Simulation summary

| compound | space group | system | functional | Seebeck coefficient at 600 K (doping 1e+18 per cm³) [μV/K] | Seebeck coefficient at 600 K (doping 1e+19 per cm³) [μV/K] | Seebeck coefficient at 600 K (doping 1e+20 per cm³) [μV/K] | Seebeck coefficient at 600 K (doping 1e+21 per cm³) [μV/K] |
|---|---|---|---|---|---|---|---|
| Sn(SeO3)2 | P21/c | holes | r2SCAN+SOC | 739 | 541 | 344 | 156 |
| O₃Pb₂ | No. 14 | mobile holes (h⁺) | HSE06+SOC | 719 | 521 | 323 | 132 |